Simulation summary

| formula | system | theory | remark | energy relative to AbbA BccB stacking at 2 V/nm [meV per unit cell] |
|---|---|---|---|---|
| midpoint structure between the AbbA BccB and AbbA CaaC registries of R-stacked bilayer InSe | sites lettered from the bottom, anions in capitals, in an applied vertical field D/ε0, positive upward, atoms held fixed | DFT (LDA) | not checked against measurements | 20.83 |